DFT results

1. Sr5CaO6 (space group C2/m), (010) surface, 5.4 Å film: rigid-ion Morse (force field) surface energy γ 1.09 J/m^2
2. HfTa2NbC4 (space group R3m), (11-20) surface, 4.8 Å film: HISS (remark: doubtful: it includes the strain energy of another functional's geometry) surface energy γ 4.01 J/m^2